DFT results

HSE06-D3(BJ)//r²SCAN+rVV10 run on biaxially strained Cl-covered Si(001)-(2×1), ε = −3.0%, reaction SiCl2(g) + Cl* → SiCl3* (insertion in a surface bond) at a surface Si atom, in-plane supercell area 2.22 nm² (remark: not checked against measurements) finished: adsorption energy before reaction, E(adsorbed) − E(separated) = -0.38 eV, E_rxn (product vs. separated reactants) = -1.51 eV